First-principles data

Lu2CuO4 (space group Cmce) by MACE-MPA-0 (machine-learned potential) -> formation energy -2.7 eV/atom
BaMg2O3 (space group Immm), at 12 gigapascals by G0W0+BSE -> binding energy of the lowest direct exciton 0.591 eV, refractive index at 589 nm with excitons 1.976